Calculated properties

When FeSbO₄ (ferric antimonate) [I4₁md] (+1.2% (001) biaxial strain) is calculated with PBEsol+DMFT, the largest persistent d-electron local moment in the paramagnet is 4.714 μB and the largest instantaneous d-shell magnetic moment is 4.740 μB. When VTi₂ [Fd3̄m] is calculated with PBEsol+DMFT, the largest persistent d-electron local moment in the paramagnet is 1.673 μB, the largest instantaneous d-shell magnetic moment is 2.521 μB and the quasi-particle mass in units of the bare band mass is 1.914.